{"formula": "GaAlNSb", "sg": "Pmm2", "xc": "DFT-PBEsol", "theoretical density [g/cc]": 5.290, "mean NN distance [angstrom]": 2.135, "unit-cell parameter a [angstrom]": 3.224, "b [angstrom]": 3.986, "c [angstrom]": 5.679, "N-site bond length averaged over the 4 nearest neighbours [angstrom]": 1.998}